surface-fluorinated monoclinic ZrO$_{2}$($\bar{1}$11) (F areal density 18.0 nm⁻²), recoil ejection of ZrF from the surface, ZrF with its bridging ligands kicked collectively along the outward normal, 3 Zr–O + 3 Zr–F + 1 F–Zr bonds to the surface, Zr depth 2.30 Å below the top atom, cell area 1.33 nm², 0 K
functional: r2SCAN
remark: on a coarse k-mesh that may miss the band edges
calculated band-gap energy of the slab before the impulse is applied: 4.70 eV

amorphous mixed oxide of indium, gallium and zinc in the atomic proportions 3:1:1, O atom (bonded to 2 In and 1 Ga; to 3 In and 1 Ga without the defect; 3.16 Å from the defect) at an O vacancy (charge +2; the missing O was bonded to 4 In; nearest metals In at 2.2 Å, In at 2.5 Å, In at 2.6 Å, In at 2.7 Å and In at 3.1 Å)
functional: r2SCAN
remark: not checked against measurements; a learned potential made the glass; without the cell's charged background, about 0.2 eV higher per unit of positive charge; with the core hole its sign may differ
O 1s binding energy shift in the initial-state approximation, relative to the O mean in the pristine film: 0.21 eV
initial-state ΔBE(O 1s) vs. the same atom without the defect: -0.32 eV

alpha-quartz SiO2 in P3221, Al on Si's site next to interstitial Na, charge -1, spin 1/2, about C1 symmetry, nucleus: O with 1 Si at 1.65 Å, 1 Al at 1.72 Å and 1 Na at 2.19 Å, 1.65 Å from the atom with the most spin
functional: HSE06
remark: this charge is never the stable one
N$_{p}$↑ − N$_{p}$↓ in the atom's PAW sphere: 0.014 electrons

interstitial H in amorphous In-Ga-O with an In/Ga atomic ratio of 1/2, 180-atom supercell, sample 1
functional: r2SCAN + transition-state theory
remark: a learned potential made the glass; the activation energy is too high, to judge by measurements
log₁₀ D$_{q}$ (cm² s⁻¹), q = +1, at 100 °C: -19.3
log₁₀ D$_{q}$ (cm² s⁻¹), q = +1, at 200 °C: -15.5
log₁₀ D$_{q}$ (cm² s⁻¹), q = +1, at 300 °C: -13.1
log₁₀ D$_{q}$ (cm² s⁻¹), q = +1, at 400 °C: -11.3

GaAs in F-43m, Si on Ga's site at the Ga core of the Lomer edge dislocation, Burgers vector 1/2⟨110⟩, line along ⟨110⟩, glide plane (001), core structure: 5/7 ring, one defect per 16.0 Å of line
functional: HSE06 on r2SCAN geometries
remark: not checked against measurements; the crystal between the cell's cores is strongly sheared
lowest-formation-energy charge state in the dislocation core, E$_{F}$ − E$_{V}$ = 47% of E$_{g}$: 1 e
most stable charge state in the bulk with the Fermi level 47% of the way up the gap: 1 e

CH4 adsorbed on GaN(10-10), with one NH2 on each top Ga and one H on each top N, coverage 1.01 per nm², intact
functional: ωB97M-V//r2SCAN+rVV10
remark: not checked against measurements
ΔE$_{ads}$ (negative means binding): -0.17 eV

WO$_{3}$ in P2$_{1}$/c, tungsten-site rhenium
functional: DD-RSH-CAM
remark: spin-orbit coupling matters here, and is left out; not converged with the cell's size; less sure for a partly filled d or f shell; a lower state may be missing
(0/+1) thermodynamic transition level above the valence band edge: 2.88 eV
donor ionization energy (0/+1): 0.98 eV
acceptor ionization energy (−1/0): 3.15 eV
(−1/0) thermodynamic transition level below the conduction band edge: 0.71 eV

SiO$_{2}$ glass with six Si atoms per OH group (represented by Si$_{36}$O$_{75}$H$_{6}$), reaction Si-OH + CH3OH → Si-OCH3 + H2O of one molecule with one Si-OH bond, 3 typical bonds, averaged
functional: r2SCAN+rVV10
remark: barely checked against measurements; the glass is a bond-switching model; probably about 0.2 eV too low, to judge by coupled cluster on molecules; at some sites a higher saddle may lie on the way
energy of the transition state with respect to the separated reactants (free molecule and glass): 1.00 eV